First-principles data

r2SCAN meta-GGA run on Fe2VB2 (Pmm2, no. 25) finished: energy of formation = -0.5 eV per atom
r2SCAN meta-GGA run on BaSF (C2/m) finished: energy of formation = -2.9 eV per atom
r2SCAN meta-GGA run on CeScSi-type TiGdGe finished: energy of formation = -0.8 eV per atom
DFT (PBEsol) run on CoV3 (Pm-3n, no. 223) finished: energy of formation = -0.2 eV per atom
r2SCAN meta-GGA run on RbTl4Cl5 (P21) finished: energy of formation = -1.4 eV per atom
r²SCAN+D4 run on Bi4I (C2/m, no. 12) finished: energy of formation = -0.1 eV per atom
DFT (PBE) run on Ni3Fe (P63/mmc, no. 194) finished: energy of formation = -0.1 eV per atom
DFT (PBE) run on AlBe2Ti2 (P4/mbm, no. 127) finished: energy of formation = -0.3 eV per atom
DFT (PBE) run on NpAs2 (P4/nmm) finished: energy of formation = -0.6 eV per atom
HSE06 hybrid DFT run on Bi2RbF7 (C2, no. 5) finished: energy of formation = -2.5 eV per atom
r²SCAN+U run on CrInCl3 (C2/c, no. 15) finished: energy of formation = -1.2 eV per atom
r2SCAN meta-GGA run on KMg(CO3)(HCO3) (P1, no. 1) finished: energy of formation = -1.8 eV per atom